Simulation summary

r2SCAN predicts that monoclinic vanadium dioxide fluoride (VO2F) in Cc, No. 9 has a VB1–VB2 splitting of 0.17 eV.

r2SCAN+rVV10 gives orthorhombic Swarts reagent (SbF3) in Ama2, No. 40 a VB1–VB2 splitting of 0.26 eV.

r2SCAN gives tetragonal ordered Mg0.75Cd0.125Zn0.125O in P4/mmm, No. 123 a VB1–VB2 splitting of 1.12 eV.

r2SCAN+rVV10 predicts that rhombohedral ordered K0.375Na0.625Cl in R-3m, No. 166 has a VB1–VB2 splitting of 0.00 eV.

r2SCAN predicts that tetragonal KTl2PaF8 in I-4m2, No. 119 has a VB1–VB2 splitting of 0.20 eV.

r2SCAN gives trigonal scandium tellurate (Sc2TeO6) in P321, No. 150 a VB1–VB2 splitting of 0.00 eV.

r2SCAN gives orthorhombic Tl2AlF5 in Cmcm, No. 63 a VB1–VB2 splitting of 0.18 eV.

r2SCAN+rVV10 predicts that Be(NH3)2Cl2 in P21/c has a VB1–VB2 splitting of 0.00 eV.

r2SCAN predicts that cubic La3As5O12 in I-43m, No. 217 has a VB1–VB2 splitting of 0.17 eV.

r2SCAN+rVV10 predicts that orthorhombic K2BaCeS4 in Imma, No. 74 has a VB1–VB2 splitting of 0.08 eV.

r2SCAN+rVV10 predicts that monoclinic K6AuBr5 in C2/m, No. 12 has a VB1–VB2 splitting of 0.68 eV.

r2SCAN predicts that orthorhombic MoB2O6 in Ibam, No. 72 has a VB1–VB2 splitting of 0.13 eV.

r2SCAN+rVV10 gives monoclinic Cs3Rb2NaCl6 in C2/m, No. 12 a VB1–VB2 splitting of 0.00 eV.

r2SCAN predicts that TbTmAg2O4 in P-3m1 has a VB1–VB2 splitting of 0.00 eV.

r2SCAN+rVV10 predicts that triclinic C16H13IN2S in P-1, No. 2 has a VB1–VB2 splitting of 0.02 eV.

r2SCAN+rVV10 predicts that triclinic C12H11ClN4O4 in P-1, No. 2 has a VB1–VB2 splitting of 0.29 eV.

r2SCAN gives monoclinic Mg2Te2O7 in Cm, No. 8 a VB1–VB2 splitting of 0.16 eV.

r2SCAN gives tetragonal CuBO2 in I-42d, No. 122 a VB1–VB2 splitting of 0.00 eV.

r2SCAN gives tetragonal CsLu(BH4)4 in I4_1/a, No. 88 a VB1–VB2 splitting of 0.00 eV.

r2SCAN predicts that cubic Cs2KTlF6 in Fm-3m, No. 225 has a VB1–VB2 splitting of 0.00 eV.

r2SCAN+rVV10 gives triclinic C6H4N3Cl in P-1, No. 2 a VB1–VB2 splitting of 0.14 eV.

r2SCAN gives orthorhombic KCuSc2S4 in Cmcm, No. 63 a VB1–VB2 splitting of 0.10 eV.

r2SCAN predicts that orthorhombic Na2CdSi2O6 in Pmn2_1, No. 31 has a VB1–VB2 splitting of 0.00 eV.

r2SCAN+rVV10 predicts that monoclinic Ba2SiSe4 in P2_1/c, No. 14 has a VB1–VB2 splitting of 0.00 eV.

r2SCAN+rVV10 gives monoclinic K2Cd2Te2Se in C2/m, No. 12 a VB1–VB2 splitting of 0.00 eV.

r2SCAN predicts that monoclinic SrMgB2O5 in P2_1/c, No. 14 has a VB1–VB2 splitting of 0.00 eV.

r2SCAN gives orthorhombic RbNbTeO6 in Imma, No. 74 a VB1–VB2 splitting of 0.00 eV.

r2SCAN+rVV10 predicts that C17H12ClNO2 in P-1 has a VB1–VB2 splitting of 0.18 eV.

r2SCAN gives SrTa2O6 in P4/mmm a VB1–VB2 splitting of 0.00 eV.

r2SCAN+rVV10 predicts that AgScP2S6 in P-31c has a VB1–VB2 splitting of 0.00 eV.

r2SCAN gives BeS in P42/mnm a VB1–VB2 splitting of 0.00 eV.

r2SCAN predicts that cubic TiMnRhGe in F-43m, No. 216 has a VB1–VB2 splitting of 0.00 eV.